Task: estimate the HSE06 + SOC result for p-type carriers in NbO<sub>2</sub> (C2/m, #12).
Answer: S at carrier concentration 1e+18 cm⁻³ and T = 600 K -118 μV K⁻¹, S at carrier concentration 1e+19 cm⁻³ and T = 600 K -5 μV K⁻¹, S at carrier concentration 1e+20 cm⁻³ and T = 600 K 306 μV K⁻¹ and S at carrier concentration 1e+21 cm⁻³ and T = 600 K 158 μV K⁻¹

Q: What does r²SCAN give for alpha-TiAu (600 K) (remark: metallic, and in good metals electrons carry most of the heat; by r2SCAN, their part is 46 W/(m K) at 300 K; the lattice part leaves out scattering by electrons, so may be too high)?
A: The lattice contribution to the thermal conductivity parallel to a is 5.3 W/(m K), the lattice thermal conductivity along [010] is 5.3 W/(m K) and the lattice thermal conductivity κ<sub>l</sub> in the c direction is 4.0 W/(m K).

Q: What does r²SCAN give for BeZnGe<sub>2</sub>As<sub>4</sub> (I-4, #82) (600 K)?
A: The phonon thermal conductivity in the a direction inside one 100 nm grain is 6.3 W/(m K), the b-axis lattice thermal conductivity of a single 100 nm grain is 6.3 W/(m K) and the single-grain lattice thermal conductivity κ<sub>l</sub> (c axis, 100 nm grain) is 5.2 W/(m K).

Q: What does r²SCAN + SOC give for GeP<sub>2</sub>S<sub>6</sub> (R3, #146) (remark: The undoped crystal's own electrons and holes change the coefficient by 10 μV/K or more up to 10¹⁸ per cm³ at 900 K, and the second set's often at heavier doping and lower temperature too. Those values hang on the gap, and on giving electrons and holes the same relaxation time. r2SCAN usually makes a gap too narrow. HSE06 gives these bands a gap of 1.79 eV)?
A: The σ<sub>a</sub>/τ (undoped, 600 K) is 0.00016 ×10¹⁸ per Ω m s, the σ<sub>a</sub>/τ (undoped, 900 K) is 0.013 ×10¹⁸ per Ω m s, the intrinsic c-axis conductivity per unit relaxation time (σ<sub>c</sub>/τ) at T = 600 K is 6.7e-05 ×10¹⁸ per Ω m s and the intrinsic c-axis conductivity per unit relaxation time (σ<sub>c</sub>/τ) at T = 900 K is 0.0047 ×10¹⁸ per Ω m s.